crystal  symmetry  case  functional  remark  result
β-Si3N4  P6_3/m  vanadium at the Si position, -1 charge state, spin-1, near-Cs symmetry  PBEsol on HSE06 geometries  -  sum of N atomic spin populations 0.19 electrons; sum of Si atomic spin populations 0.10 electrons; sum of V atomic spin populations 1.71 electrons
alpha-quartz SiO2  -  N at the O position neighboring Na at an interstitial site (N_{O}–Na_{i}), spin-1/2 center with charge -1 and roughly C1 symmetry  HSE  this charge is never the stable one  sum of N atomic spin populations 0.00 electrons; sum of Na atomic spin populations 0.12 electrons; sum of O atomic spin populations 0.40 electrons; sum of Si atomic spin populations 0.47 electrons
rutile SnO2  -  N at the O position neighboring Sb at the Sn position (N_{O}–Sb_{Sn}), q = +1, S = 1/2, approximate Cs symmetry  PBEsol on HSE06 geometries  -  sum of N atomic spin populations 0.83 electrons; sum of O atomic spin populations 0.19 electrons; sum of Sb atomic spin populations -0.01 electrons; sum of Sn atomic spin populations -0.01 electrons